crystal; space group; case; method; remark; result
excess Ba atom in non-crystalline Si2N2O; -; charge +2, Fermi level at the gap centre, ⟨lowest-energy site⟩ averaged over the simulation cells; DD-PBE0 on r2SCAN geometries; "not checked against measurements; a learned potential made the glass"; solution energy relative to a free Ba atom -3.64 eV
ScAl7N8; Cm; B on Sc's site, an ordered alloy; DD-RSH-CAM; -; lowest stable defect charge state 0.00 e